Computed values

| Formula | Space group | Method | Remark | Enthalpy of mixing ΔH_mix from the Cmmm end members Na2GeBr4 and Na2GeCl4 [meV atom⁻¹] |
|---|---|---|---|---|
| Na2GeBr2Cl2 | Cmmm | HISS | doubtful: the cell and its end members may not have kept one structure | -8.714 |
| Na2GeBrCl3 | Amm2 | HSE06 | doubtful: the cell and its end members may not have kept one structure | -4.919 |